Computed values

RPBE gives Ce3Al (P63/mmc) a Ce spin moment of 0.61 Bohr magnetons.